Simulation summary

* amorphous In-Zn mixed oxide with a molar In-to-Zn ratio of 1:2, H atom (of a hydroxyl; nearest O at 0.971 and 2.00 Å; its O has Zn at 2.01 Å (which has 5 O), In at 2.16 Å (6 O)) at interstitial H (charge -1; as a hydroxyl; nearest metals Zn at 2.2 Å, In at 2.5 Å, Zn at 2.5 Å, Zn at 2.6 Å and Zn at 2.7 Å): HSE06 on r²SCAN geometries (remark: such values missed their lab check, which had only other elements; a learned potential made the glass; it may ionize in a larger cell; metals trap two of the electrons, and in HSE06 such forms are almost never as stable as charge +1; includes a lasting rearrangement of the glass) quadrupole coupling C_Q of ²H 0.274 MHz, field-gradient asymmetry η 0.05
* amorphous In-Ga-Zn oxide (In:Ga:Zn = 2:1:3), H atom (of a hydroxyl; nearest O at 0.974 and 1.99 Å; its O has Ga at 2.00 Å (which has 5 O), Zn at 2.04 Å (4 O), In at 2.35 Å (6 O)) at interstitial H (charge +1; as a hydroxyl; nearest metals Ga at 2.4 Å, In at 2.5 Å, Zn at 2.6 Å, Zn at 2.7 Å and In at 3.2 Å): r2SCAN (remark: such values missed their lab check, which had only other elements; a learned potential made the glass; includes a lasting rearrangement of the glass) quadrupole coupling C_Q of ²H 0.272 MHz, field-gradient asymmetry η 0.04
* amorphous 5:1:6 indium-gallium-zinc oxide, H atom (neighbours In at 1.87 Å (which has 5 O), In at 2.08 Å (6 O); nearest O at 2.58 and 2.59 Å) at interstitial H (charge -1; as H on metal; nearest metals In at 1.9 Å, In at 2.1 Å, Zn at 2.7 Å, Zn at 2.9 Å and In at 3.1 Å): LAK on r²SCAN geometries (remark: such values missed their lab check, which had only other elements; a learned potential made the glass; usually not the lowest form at this charge) quadrupole coupling C_Q of ²H 0.055 MHz, field-gradient asymmetry η 0.08
* amorphous 3:2:1 indium-gallium-zinc oxide, H atom (neighbours Ga at 1.58 Å (which has 3 O), Ga at 1.79 Å (3 O); nearest O at 2.39 and 2.62 Å; H at 2.17 Å) at an O vacancy holding two H (charge 0; as two H on metals; the missing O was bonded to 2 In and 2 Ga; nearest metals Ga at 1.6 Å, Ga at 1.9 Å, In at 2.9 Å, In at 3.4 Å and In at 3.5 Å): r2SCAN (remark: such values missed their lab check, which had only other elements; a learned potential made the glass; includes a lasting rearrangement of the glass) quadrupole coupling C_Q of ²H 0.106 MHz, field-gradient asymmetry η 0.11
* amorphous In-Ga-Zn oxide (In:Ga:Zn = 2:1:1), H atom (neighbours In at 1.73 Å (which has 4 O); nearest O at 2.43 and 2.69 Å) at an O vacancy holding two H (charge 0; as two H on metals; the missing O was bonded to 3 In; nearest metals In at 1.9 Å, In at 2.1 Å, In at 2.3 Å, In at 3.1 Å and Ga at 3.4 Å): r2SCAN (remark: such values missed their lab check, which had only other elements; a learned potential made the glass) quadrupole coupling C_Q of ²H 0.058 MHz, field-gradient asymmetry η 0.06
* am-In$_2$O$_3$, H atom (of a hydroxyl; nearest O at 0.995 and 1.67 Å; its O has In at 2.17 Å (which has 5 O), In at 2.33 Å (6 O), In at 2.43 Å (5 O)) at interstitial H (charge -1; as a hydroxyl; nearest metals In at 2.5 Å, In at 2.6 Å, In at 2.8 Å, In at 2.8 Å and In at 3.0 Å): r2SCAN (remark: such values missed their lab check, which had only other elements; a learned potential made the glass; it may ionize in a larger cell; metals trap two of the electrons, and in HSE06 such forms are almost never as stable as charge +1; includes a lasting rearrangement of the glass) quadrupole coupling C_Q of ²H 0.204 MHz, field-gradient asymmetry η 0.03
* amorphous Ga-Zn mixed oxide with a molar Ga-to-Zn ratio of 5:1, H atom (neighbours Ga at 1.62 Å (which has 4 O); nearest O at 2.43 and 2.50 Å) at interstitial H (charge -1; as H on metal; nearest metals Ga at 1.6 Å, Ga at 2.3 Å, Ga at 2.8 Å, Ga at 2.9 Å and Zn at 3.0 Å): HSE06 on r²SCAN geometries (remark: such values missed their lab check, which had only other elements; a learned potential made the glass; usually not the lowest form at this charge) quadrupole coupling C_Q of ²H 0.066 MHz, field-gradient asymmetry η 0.07
* amorphous Ga-Zn oxide (Ga:Zn = 1:5), H atom (neighbours Zn at 1.64 Å (which has 3 O), Zn at 1.72 Å (3 O); nearest O at 2.30 and 2.62 Å) at interstitial H (charge -1; as H on metal; nearest metals Zn at 1.6 Å, Zn at 1.7 Å, Zn at 3.1 Å, Zn at 3.5 Å and Ga at 3.5 Å): r2SCAN (remark: such values missed their lab check, which had only other elements; a learned potential made the glass; usually not the lowest form at this charge; includes a lasting rearrangement of the glass) quadrupole coupling C_Q of ²H 0.044 MHz, field-gradient asymmetry η 0.87